First-principles data

[MVS] indium gallium aluminum nitride InGa3Al2N6 in P31m, neutral Vac_N (next to 2 Al, 1 Ga and 1 In), cell size N_atoms = 36: net spin moment of the cell = 0.999 μB, largest spin moment on one atom = 0.186 μB
[MS0] Ti2WMn3 intermetallic in P4/mmm, Fe_Mn (8-fold site), 8.33% Fe-doped: net spin moment of the cell = 0.000 μB, largest spin moment on one atom = 0.001 μB